r²SCAN predicts that antipolar o-Hf0.75Zr0.25O2 (Pbca) with 12.5% Ga cation substitution compensated by 3.12% vacancies on the O sublattice (zero stress, one Hf21Zr7Ga4O62 special quasirandom structure (SQS)) (remark: not checked against measurements) has a shortest axis of the pseudocubic unit cell of 5.003 angstrom, an intermediate edge length of the pseudocubic cell of 5.055 angstrom and a longest pseudocubic lattice parameter of 5.195 angstrom.

r²SCAN ΔSCF on r²SCAN+rVV10 geometries gives an F atom (in F4W; bonded to W) of the adsorbed product of the step O-H* + O-WF5* → (O)2WF4* + HF (earlier: WF6 binds at O-H and loses F as HF) on amorphous InGaZnO4 with 6.9 OH groups/nm² (coverage = 0.86/nm2) (remark: its lab check passed, but had no case like this; one small patch, and a learned potential made the glass; the surface is metastable, as it has a lower form; the product may have lower forms; less sure, as electrons probably drifted into a level that the hole pulls down) a F 1s core-level binding energy (CLBE, from the surface's pre-adsorption vacuum level, aligned to one measured peak) of 690.57 eV.

RPBE//rev-vdW-DF2 predicts that the dissociation step *Ir(CH2CHCH2)(CO) → *Ir(CH2CHCH2) + *CO on the (100) facet of Ir (remark: this method puts whole depositions too far uphill) has a Δ_rE for separately adsorbed species of -0.16 eV.

TASK gives a near-interface O vacancy complexed with 2 H atoms at Al2O3/Al0.25Ga0.75N(0001) (amorphous Al2O3 on Al0.25Ga0.75N(0001) (Ga face), interface no. 1, 0.8 Å from the interface into the Al2O3) (remark: one site in one model; shallow levels aren't counted; the passivant doesn't stay bonded at the defect; includes a wider rearrangement of the stack; its depth differs with its charge) a thermodynamically stable charge state for E_F at the Al0.25Ga0.75N valence band maximum of 4 e and a stable charge state at the CBM of Al0.25Ga0.75N of 0.00 e.

r²SCAN+rVV10 gives the reaction Si-N + H2 → Si-H + H-N of one molecule with one Si-N bond in Si4O5N2 (amorphous) (at one 1.84 Å Si–N bond chosen for both a low-energy transition state and a low-energy product, with the attacked Si bonded to 3 O and 1 N and the leaving N bonded to 3 Si at 110° and 142° to the bond) (remark: this method missed its lab check on reaction energies; a learned potential made the glass) a Gibbs energy of reaction Δ_rG (25 °C, all partial pressures 1 bar) of -0.89 eV, a Gibbs energy of reaction Δ_rG (400 °C, all partial pressures 1 bar) of -0.40 eV and a Gibbs energy of reaction Δ_rG (900 °C, all partial pressures 1 bar) of 0.26 eV.

RPBE gives isolated Co_ad on Al(111) (biaxial tension, ε = 3%) (remark: not checked against measurements; the adatom is metastable, as it's lower once it enters or rearranges the surface; it's partly embedded in the top layer) an adatom migration barrier for hopping in the most favorable direction of 0.499 eV and an energy barrier for the exchange mechanism with a surface atom of 0.000 eV.

ωB97M-V//ωB97X-D3(BJ) predicts that the gas-phase formation of Sn(PH2)Cl3 and HCl from SnCl4 and PH3 by protonolysis has a ΔH_rxn at 298 K of 23.9 kJ mol⁻¹, a molar Gibbs energy change on reaction at 100 °C and a pressure of 1 bar of 17.4 kJ mol⁻¹, a molar Gibbs energy change on reaction at 200 °C and a pressure of 1 bar of 15.9 kJ mol⁻¹, a molar Gibbs energy change on reaction at 300 °C and a pressure of 1 bar of 14.3 kJ mol⁻¹ and a molar Gibbs energy change on reaction at 400 °C and a pressure of 1 bar of 12.6 kJ mol⁻¹.

one-shot HSE06 on r²SCAN+rVV10 orbitals and geometries gives a free-standing (001) film of 6 cation layers cut from polar orthorhombic (Pca21) ZrO2 (polar axis c, 1×2 cell, with 2 × (OH⁻ added on the positive face and H⁺ added on the negative face), doped with 1 Ca for Zr and 1 O vacancy per 53 Å² cell, dopants in the middle layers) (remark: not checked against measurements; includes a rearrangement of a face) a Ca solution energy with rock-salt CaO as the Ca source and monoclinic ZrO2 as the sink of -0.259 eV per Ca.